Calculated properties

crystal	space group	case	method	result
ordered W₀.₅Mo₀.₅Se₂	C2/m	2D sheet, 2 layers	r²SCAN+D3(BJ)	mean nearest-neighbour distance 2.527 Å; vertical distance between the top and bottom atoms 9.867 Å; mean spacing of neighbouring layers 6.541 Å
BN	F-43m	(110) surface, 6.4 Å film	GGA-PBEsol	mean nearest-neighbour distance 1.506 Å; separation of the film's two opposite outermost atomic planes 5.103 Å; shortest nearest-neighbor distance 1.454 Å
W2SSe3	Pmc21	sheet, 2 layers	r²SCAN+D3(BJ)	mean nearest-neighbour distance 2.468 Å; vertical distance between the top and bottom atoms 9.882 Å; mean spacing of neighbouring layers 6.497 Å
Nb2C	P-3m1	(11-20) surface, 4.7 Å film	GGA-PBE	mean nearest-neighbour distance 2.098 Å; separation of the film's two opposite outermost atomic planes 2.975 Å; shortest nearest-neighbor distance 2.066 Å
MgZnSSe	P3m1	(112̄0) facet, 6.0 Å film	GGA-PBE	mean nearest-neighbour distance 2.378 Å; separation of the film's two opposite outermost atomic planes 4.533 Å; shortest nearest-neighbor distance 2.284 Å
α-TiCl3	R-3	sheet, 2 layers	PBE+D3(BJ)	mean nearest-neighbour distance 2.413 Å; vertical distance between the top and bottom atoms 8.734 Å; mean spacing of neighbouring layers 5.907 Å
SbNbN₂Cl₂	R3m	2D sheet, 2 layers	PBE+D3(BJ)	mean nearest-neighbour distance 2.314 Å; vertical distance between the top and bottom atoms 16.14 Å; mean spacing of neighbouring layers 9.552 Å
PtCuAl₄	Cmme	(110) facet, 8.9 Å film	GGA-PBEsol	mean nearest-neighbour distance 2.496 Å; separation of the film's two opposite outermost atomic planes 7.328 Å; shortest nearest-neighbor distance 2.455 Å
ordered GaP₀.₅As₀.₅	Pmn2₁	(100) facet, 3.9 Å film	GGA-PBEsol	mean nearest-neighbour distance 2.323 Å; separation of the film's two opposite outermost atomic planes 2.587 Å; shortest nearest-neighbor distance 2.285 Å
CoAl (cobalt monoaluminide)	C2/m	(001) facet, 7.8 Å film	GGA-PBEsol	mean nearest-neighbour distance 2.439 Å; separation of the film's two opposite outermost atomic planes 6.302 Å; shortest nearest-neighbor distance 2.435 Å
CoCuAl2	Pmn21	(100) surface, 8.3 Å film	GGA-PBEsol	mean nearest-neighbour distance 2.412 Å; separation of the film's two opposite outermost atomic planes 6.809 Å; shortest nearest-neighbor distance 2.339 Å
Ga₂AlAs₂Sb	Pmn2₁	(100) facet, 4.1 Å film	GGA-PBEsol	mean nearest-neighbour distance 2.447 Å; separation of the film's two opposite outermost atomic planes 2.961 Å; shortest nearest-neighbor distance 2.404 Å
CoAl₆	C2/m	(100) facet, 4.3 Å film	GGA-PBE	mean nearest-neighbour distance 2.486 Å; separation of the film's two opposite outermost atomic planes 2.712 Å; shortest nearest-neighbor distance 2.424 Å
ordered W₀.₅Mo₀.₅Te₂	Pmmn	2D sheet, 2 layers	rVV10	mean nearest-neighbour distance 2.765 Å; vertical distance between the top and bottom atoms 10.78 Å; mean spacing of neighbouring layers 7.125 Å
CoCu	-	(11-20) film, about 7 Å thick, with Al for the outermost Co	GGA-PBEsol	mean nearest-neighbour distance 2.412 Å; vertical distance between the top and bottom atoms 6.200 Å; first-neighbor distance from a substitutional site to the film's host atoms 2.432 Å
BiSb5Te9	Cm	sheet, 2 layers	r²SCAN+D3(BJ)	mean nearest-neighbour distance 3.027 Å; vertical distance between the top and bottom atoms 17.87 Å; mean spacing of neighbouring layers 10.42 Å
Hf₂NbN₃	Cmcm	(001) facet, 4.5 Å film	GGA-PBEsol	mean nearest-neighbour distance 2.164 Å; separation of the film's two opposite outermost atomic planes 2.509 Å; shortest nearest-neighbor distance 2.125 Å
TiTaGe2Si2	C2	(100) surface, 8.5 Å film	GGA-PBEsol	mean nearest-neighbour distance 2.562 Å; separation of the film's two opposite outermost atomic planes 6.791 Å; shortest nearest-neighbor distance 2.539 Å
NbSe₂ (niobium(IV) selenide)	P6₃/mmc	2D sheet, 1 layer	PBE+D3(BJ)	mean nearest-neighbour distance 2.602 Å; vertical distance between the top and bottom atoms 3.370 Å; lattice parameter a 3.433 Å
MoSeTe	R3m	sheet, 4 layers	PBE+D3(BJ)	mean nearest-neighbour distance 2.598 Å; vertical distance between the top and bottom atoms 23.27 Å; mean spacing of neighbouring layers 6.594 Å
TiPdAlAs	Pmn21	(100) surface, 5.4 Å film	GGA-PBE	mean nearest-neighbour distance 2.463 Å; separation of the film's two opposite outermost atomic planes 4.409 Å; shortest nearest-neighbor distance 2.403 Å
PtSeTe	P3m1	(11-20) surface, 9.8 Å film	GGA-PBEsol	mean nearest-neighbour distance 2.496 Å; separation of the film's two opposite outermost atomic planes 7.505 Å; shortest nearest-neighbor distance 2.429 Å
4H-zinc monosulfide	-	(101̄0) facet, 13.3 Å film	GGA-PBE	mean nearest-neighbour distance 2.295 Å; separation of the film's two opposite outermost atomic planes 12.63 Å; shortest nearest-neighbor distance 2.184 Å
TiAl₂	-	(001)-oriented film, about 12 Å thick, with Pt for the outermost Al	GGA-PBEsol	mean nearest-neighbour distance 2.672 Å; vertical distance between the top and bottom atoms 10.11 Å; first-neighbor distance from a substitutional site to the film's host atoms 2.583 Å
BVCGe	R3m	2D sheet, 2 layers	PBE+D3(BJ)	mean nearest-neighbour distance 1.955 Å; vertical distance between the top and bottom atoms 11.60 Å; mean spacing of neighbouring layers 7.367 Å
Ni2GeSi	-	(001) film, about 12 Å thick (on the ordered crystal's own axes), with Ti for the outermost Ge	GGA-PBE	mean nearest-neighbour distance 2.314 Å; vertical distance between the top and bottom atoms 9.490 Å; first-neighbor distance from a substitutional site to the film's host atoms 2.351 Å
CdHfCl₆	R3	2D sheet, 1 layer	PBE+D3(BJ)	mean nearest-neighbour distance 2.492 Å; vertical distance between the top and bottom atoms 2.897 Å; lattice parameter a 6.500 Å
ordered Hf₀.₅Zr₀.₅Si	-	(100)-oriented film, about 11 Å thick (on the ordered crystal's own axes), with Sc for the outermost Zr	GGA-PBE	mean nearest-neighbour distance 2.609 Å; vertical distance between the top and bottom atoms 9.109 Å; first-neighbor distance from a substitutional site to the film's host atoms 2.630 Å
1T-lithium titanium disulfide	P3̄m1	(101̄0) facet, 11.7 Å film	GGA-PBEsol	mean nearest-neighbour distance 2.398 Å; separation of the film's two opposite outermost atomic planes 10.74 Å; shortest nearest-neighbor distance 2.267 Å
Fe	-	(110) film, about 14 Å thick, with Cu for the outermost Fe	GGA-PBEsol	mean nearest-neighbour distance 2.425 Å; vertical distance between the top and bottom atoms 11.99 Å; first-neighbor distance from a substitutional site to the film's host atoms 2.463 Å
wurtzite cadmium monoxide	-	(112̄0) facet, 3.6 Å film	r²SCAN	mean nearest-neighbour distance 2.214 Å; separation of the film's two opposite outermost atomic planes 1.231 Å; shortest nearest-neighbor distance 2.214 Å
IrPd	R3̄m	(101̄1) facet, 7.1 Å film	GGA-PBE	mean nearest-neighbour distance 2.660 Å; separation of the film's two opposite outermost atomic planes 6.487 Å; shortest nearest-neighbor distance 2.606 Å